According to r²SCAN+rVV10, a Si atom (in F3Si; bonded to 3 F, and to O of the surface) of reacted SiF4 (split into F3Si (on O) and F (on In)) on bare (111) slab of bixbyite-phase In<sub>2</sub>O<sub>3</sub> (at a coverage of 0.56/nm²) (remark: other products may be lower) has a r(Si-F) of 1.57 angstrom, a silicon–oxygen bond distance to the surface of 1.61 angstrom and a height above the topmost non-hydrogen atom of the adsorbate-free surface of 1.8 angstrom.